* CaCoGe (P4/nmm, No. 129): HSE12s (remark: without LO-TO splitting) highest zone-center phonon 274 cm⁻¹
* Sr$_{2}$ZrTiN$_{4}$ (P4mm, No. 99): PET-MAD-S 1.6 (machine-learned potential) (remark: without LO-TO splitting) highest zone-center phonon 781 cm⁻¹
* Bi$_{6}$Se$_{5}$ (C2/m, No. 12): DFT (PBEsol) (remark: without LO-TO splitting) highest zone-center phonon 130 cm⁻¹
* AlB$_{7}$P$_{6}$As$_{2}$ (P3m1, No. 156): MACE-MPA-0 (machine-learned potential) (remark: without LO-TO splitting) highest zone-center phonon 543 cm⁻¹